DFT results

When Ni diffusion along the Σ3(111)[11̄0] symmetric tilt GB in fcc Al is calculated with PBEsol (remark: the same calculation in r2SCAN missed its lab check), the excess energy of Ni on a substitutional site over the most favorable Ni configuration there is 0.00 eV, the energy of the Ni_Al–V_Al pair relative to the most stable Ni state there is 0.66 eV and the energy of interstitial or interstitialcy Ni above the most favourable Ni configuration there is 0.77 eV.
We ran scalar-relativistic MP2 on an isolated neutral Cl–Te atom pair (lowest electronic state found, classical scattering by the repulsive part of the potential, by centre-of-mass energy) (remark: not checked against measurements) and found that its σ_MT(E = 100 eV) is 4.59 Å², its σ_MT(E = 300 eV) is 2.73 Å² and its σ_MT(E = 1000 eV) is 1.39 Å².
When the gas-phase reaction HfBr4 → HfBr3 + Br is calculated with a collision-limit estimate on PBE0-D3(BJ) (remark: not checked against measurements), the log10 of an upper bound on the high-pressure rate constant in s⁻¹ at 200 °C is -30.1, the log10 of an upper bound on the high-pressure rate constant in s⁻¹ at 300 °C is -21.8 and the log10 of an upper bound on the high-pressure rate constant in s⁻¹ at 400 °C is -15.9.
When the elementary step RuH(PF₂)(PF₃)* + * → RuH(PF₃)* + PF₂* on Ru(0001) is calculated with harmonic transition-state theory on optB88-vdW//rev-vdW-DF2 (remark: the same calculation in rev-vdW-DF2 missed its lab check on barriers; the barrier may be too low, as DFT didn't follow the whole path; an earlier saddle may be higher), the log₁₀ of the forward rate constant k_f (s⁻¹) at 200 °C is 5.4, the log₁₀ of the forward rate constant k_f (s⁻¹) at 300 °C is 6.7 and the log₁₀ of the forward rate constant k_f (s⁻¹) at 400 °C is 7.6.
We ran r²SCAN on an H atom (of a hydroxyl; nearest O at 0.971 and 2.12 Å; its O has Zn at 2.02 Å (which has 4 O), Ga at 2.03 Å (5 O), In at 2.30 Å (6 O)) at interstitial H (charge +1; as a hydroxyl; nearest metals Ga at 2.4 Å, In at 2.5 Å, Ga at 2.5 Å, Zn at 2.6 Å and Ga at 2.9 Å) in amorphous In-Ga-Zn oxide (In:Ga:Zn = 2:2:1) (remark: such values missed their lab check, which had only other elements; a learned potential made the glass) and found that its ²H C_Q is 0.274 MHz and its electric field gradient asymmetry parameter is 0.07.
We ran r2SCAN + dilute-defect thermodynamics on Pt₂Al₃ in P3̄m1 (0.2 at.% excess Pt) (remark: this method missed its lab check on diffusion in compounds) and found that its Q_eff for basal-plane diffusion via Al vacancies at 300 °C, E_f + E_m is 1.98 eV, its Q_eff for basal-plane diffusion via Pt vacancies at 300 °C, E_f + E_m is 5.76 eV, its apparent basal-plane diffusion activation energy at 300 °C, Pt antisite–vacancy complex mechanism, formation plus migration is 1.97 eV, its effective activation energy of diffusion perpendicular to the c axis at 300 °C, Al interstitial mechanism, formation and migration included is 3.67 eV and its effective activation energy of diffusion perpendicular to the c axis at 300 °C, Pt interstitial mechanism, formation and migration included is 2.31 eV.
When famatinite-type Cu₃AsSe₄ (r2SCAN structure) is calculated with r²SCAN, the ⟨v_F⟩ is 3.68 ×10⁵ m/s.
We ran r2SCAN+rVV10 on a top Mg atom (originally bonded to 5 Cl) carrying 1 NH3 on MgCl₂(101̄4) (1.56 nm² cell) and found that its atoms-in-molecules (AIM) Bader charge of Mg is 1.74 e, its summed ligand Bader charge is 0.03 e, its outward atomic displacement of Mg is 0.28 Å, its shortest Mg-surface bond distance, d_min is 2.44 Å and its residual coordination number of the Mg atom to the surface is 5.
When a titanium atom occupying a gallium lattice site (Ti_Ga) in monoclinic Ga₂O₃ (charge +1, on the Ga site with 6 O at 1.94 to 2.08 Å, atom: O with 2 Ga at 1.87 to 2.03 Å and 1 Ti at 1.88 Å, 1.9 Å from the defect) is calculated with HSE06 ΔSCF on r2SCAN geometries (remark: such values missed their lab check), the ΔE_B(O 1s) relative to the same site in the perfect lattice is 0.74 eV and the O 1s core-level binding energy shift relative to the average over O sites in the perfect crystal is 0.51 eV.
When the aqueous cleavage of the Si-O bond of Si(OH)3-OB(OH)2 (a cluster model of borosilicate glass) by HF (3 further explicit waters, etchant at 1 mol/L, an alternative to the lowest path found, associative path) is calculated with ωB97M-V/C-PCM//B3LYP-D4 (remark: this method missed its lab check), the Gibbs free energy barrier at 25 °C (largest rise from the reactants or any preceding minimum) is 74.1 kJ mol⁻¹.
When a vacancy of Ba paired with a vacancy of O at the 180° domain wall on (100) in tetragonal BaTiO3 (with a and b clamped to SrTiO3, charge 0, defect at (0, 0, 0) and (-0.5, -0.5, 0) of the non-polar parent's cell, one defect per 65 Å² of wall) is calculated with r2SCAN+rVV10 (remark: not checked against measurements; the defect partly reverses its neighbours), the defect-to-DW binding energy (positive means attraction) is 0.051 eV and the energy difference between the two domains (absolute value) is 0.000 eV.
When adsorbed cyclo-C(CH₂CH₃)CH₂CH₂CHCHCH on the (111) surface of molybdenum is calculated with RPBE//rev-vdW-DF2 (remark: the same calculation in rev-vdW-DF2 missed its lab check), the surface binding energy of the adsorbate, E_b (negative if bound) is -0.74 eV and the formation energy ΔE_f with respect to gaseous CH₄ and H₂ is 7.95 eV.
We ran RPBE//r2SCAN+rVV10 on the ligand transfer O* + Hacac → O-H* + acac*, which hands acac to a top Y atom (originally bonded to 5 O) on clean Y₂O₃(111) surface of the bixbyite phase (1.94 nm² cell) (remark: not checked against measurements; a lower path may exist) and found that its intrinsic barrier from the adsorbed state is 0.09 eV, its TS energy relative to separated reactants is 0.01 eV and its reverse barrier is 1.02 eV.
When the loss of one H atom from adsorbed CH₃OH to the N/Ti-terminated TiN(100) surface, leaving CH₃O* and H* is calculated with rev-vdW-DF2 (remark: this method missed its lab check), the forward activation barrier from the adsorbed reactant is 0.39 eV and the TS energy vs. gas-phase reactant is -0.34 eV.
When an aluminum atom occupying a titanium lattice site (Al_Ti) in TiB₂ in P6/mmm (rich limits set by the pure elements or spontaneous vacancies, ignoring other compounds) is calculated with PBEsol on r2SCAN geometries (remark: not checked against measurements; may not be converged with the cell's size), the defect formation energy of dissolved Al, Ti-rich chemical potentials, bulk Al reference is 3.45 eV and the defect formation energy of dissolved Al, B-rich chemical potentials, bulk Al reference is 0.06 eV.
When a complex of an oxygen atom occupying a nitrogen lattice site and interstitial oxygen (O_N–Oᵢ) in β-Si₃N₄ in P6₃/m (charge 0, spin 1/2, on the N site with 3 Si at a mean 1.73 Å, about Cs symmetry, nucleus: Si with 4 N at 1.73 to 1.77 Å, 2.49 Å from the atom with the most spin) is calculated with HSE06 (remark: the isotropic part lacks core polarization), the isotropic hyperfine constant a(²⁹Si) is -2.60 MHz and the ²⁹Si dipolar hyperfine coupling T (A∥ = a_iso + 2T) is -0.58 MHz.
When the (21-32) twin boundary in hcp Zr is calculated with PBEsol + Landauer transport (remark: the same calculation in r2SCAN missed its lab check), the specific resistance (resistance × area) is 2.92 fΩ m², the average electron reflection coefficient is 60.8 % and the areal Landauer conductance is 0.2084 ×10¹⁵ S/m².
When an O atom (bonded to 2 In and 2 Zn; 3.62 Å from the defect) at an O vacancy (charge +2; the missing O was bonded to 3 In and 2 Zn; nearest metals In at 2.5 Å, In at 2.5 Å, Zn at 2.5 Å, In at 2.6 Å and Zn at 2.7 Å) in amorphous indium-zinc oxide (1:5 In:Zn) is calculated with HSE06 on r2SCAN geometries (remark: such values missed their lab check; a learned potential made the glass; the sign means little, as η is near 1), the ¹⁷O quadrupolar coupling constant C_Q is 3.01 MHz.
When a surface Hf atom (bonded to 7 O; 1.5 Å below the adsorbate-free surface's top heavy atom) beside intact adsorbed SF6 on hydroxylated monoclinic HfO2(-111), with 2.3 terminal OH and 2.3 bridging OH per nm² (coverage 0.76 per nm²) is calculated with r2SCAN ΔSCF on r2SCAN+rVV10 geometries (remark: its lab check passed, but had no case like this; its calibration, in a metal, may not carry over; less sure for a transition metal in a compound), the Hf 4f7/2 core ionization energy (relative to the vacuum level of the surface with no adsorbate, calibrated using one experimental peak) is 21.64 eV.
When FeSi-type RhSi is calculated with r2SCAN + Boltzmann transport (remark: this method missed its lab check), the EMFP at 295 K (ρλ product / phonon-limited resistivity) is 11.9 nm and the electronic mean free path at 295 K, weighted by contribution to the current is 16.1 nm.
When interstitial H in amorphous In-Ga-Zn oxide (In:Ga:Zn = 2:1:2) (161-atom sample no. 5) is calculated with HISS (remark: a learned potential made the glass; the activation energy is too high, to judge by measurements), the long-range migration barrier from the lowest-energy site, charge state +1 is 1.64 eV.
We ran r2SCAN+rVV10 on a surface Si atom (bonded to 3 Si, and to Si of the adsorbate; level with the adsorbate-free surface's top heavy atom) beside the adsorbed product of the step Si-H* + Si(nPr)(OMe)3 → Si-Si(nPr)(OMe)2* + MeOH on Si(100)-(2×1), with one H on each dimer atom (coverage 0.85 per nm²) (remark: the product may have lower forms) and found that its lower end of the Si–Si bond-length range is 2.36 Å, its longest Si-Si bond distance is 2.41 Å and its d(Si_surf–Si_ads) is 2.36 Å.
We ran r²SCAN on S on O's site in α-quartz SiO2 in P3221 (net spin 1 μB at charge +1 and 0 μB at charge 0) (remark: such barriers missed their lab check, and real ones can be far lower) and found that its height of the crossing point above the initial-state minimum in the configuration coordinate diagram, hole capture at q = 0 is 0.00 eV and its Marcus-theory energy barrier to hole capture, initial charge 0 is 0.01 eV.
We ran r2SCAN-D4//PBE0-D3(BJ) on the gas-phase reaction Mo(OEt)6 + H2O → Mo(OH)(OEt)5 + EtOH (remark: not checked against measurements) and found that its enthalpy change of the reaction at 298 K is 24.4 kJ mol⁻¹.
We ran r2SCAN+rVV10 on the reaction MoO2Cl2 → MoO2Cl* + Cl* at a full inhibitor layer of ethanol (bound by EtOH → C2H5O* + ½ H2; 4.2 per nm²), less one molecule per cell, on pristine Pt(111) (1.67 nm² cell) (remark: not checked against measurements; a lower path may exist; from a constrained structure, not a true saddle; the top may be a constrained point on the way into the layer) and found that its TS energy relative to separated reactants is -0.43 eV and its shift of the transition-state energy by the inhibitor, inhibited less uninhibited surface, each at its best site is 1.16 eV.
We ran HSE06 on r2SCAN+rVV10 geometries on Hf-substituted perovskite SrTiO₃ (1 Hf on Ti sites per 4 formula units) (stress-free) (remark: not checked against measurements) and found that its energy measured from the phase-separated perovskites 0.75 SrTiO₃ + 0.25 SrHfO₃ is 50.9 meV per formula unit.
We ran RPBE//rev-vdW-DF2 on adsorbed Ir(CH₃NC(CH₃)NCH₂)(CO)₂ on the (111) surface of iridium (remark: the same calculation in rev-vdW-DF2 missed its lab check) and found that its formation energy E_f with respect to solid iridium and gaseous CH₄, NH₃, H₂O and H₂ is 9.00 eV.
When a Ga atom (neighbours O at 1.85, 1.91 and 1.92 Å; nearest metal Zn at 2.86 Å; 1.63 Å from the defect) with the most spin in its sphere at an O vacancy (charge +1; the missing O was bonded to 3 Ga; nearest metals Ga at 1.6 Å, Ga at 2.7 Å, Ga at 2.8 Å, Ga at 3.1 Å and Ga at 3.4 Å) in amorphous Ga-Zn oxide (Ga:Zn = 5:1) is calculated with r²SCAN (remark: not checked against measurements; a learned potential made the glass; this method's Ga and In couplings were 30 to 70% too small in two measured radicals; the isotropic part lacks core polarization; this form is never the stable one in HSE06), the ⁶⁹Ga isotropic hyperfine coupling constant is 3964 MHz, the principal hyperfine parameter A_ii(⁶⁹Ga), smallest by absolute value is 3881 MHz, the gallium-69 principal hyperfine parameter A of intermediate magnitude is 3881 MHz and the largest-magnitude principal value of the ⁶⁹Ga hyperfine tensor is 4130 MHz.
When an O atom (bonded to 3 In and 1 Zn; 2.60 Å from the defect) at interstitial H (charge +1; as a hydroxyl; nearest metals Ga at 2.3 Å, Zn at 2.7 Å, In at 2.7 Å, Ga at 2.9 Å and In at 2.9 Å) in non-crystalline In–Ga–Zn oxide with [In]:[Ga]:[Zn] = 1:3:2 is calculated with HSE06 on r2SCAN geometries (remark: such values missed their lab check; a learned potential made the glass; the sign means little, as η is near 1), the ¹⁷O quadrupolar coupling constant C_Q is -1.99 MHz.
When a ruthenium atom occupying an aluminum lattice site (Ru_Al) in zinc-blende AlP in F4̄3m is calculated with r2SCAN with HSE06 band edges, the maximum stable charge state is 1 e and the lower limit of the stable charge states is -1 e.
When the reaction C₂H₅* → CH₃* + CH₂* on Ni-terminated δ-Ni₂Si(100) (axes b < a < c) is calculated with RPBE//rev-vdW-DF2, the forward activation barrier from the adsorbed reactant is 1.01 eV.
When the gas-phase reaction e + ScCl₃(C₂H₄) → ScCl₂(C₂H₄) + Cl⁺ + 2e is calculated with PBE0-D3(BJ)//ωB97X-D3(BJ) (remark: not checked against measurements), the thermochemical threshold at 0 K is 17.34 eV.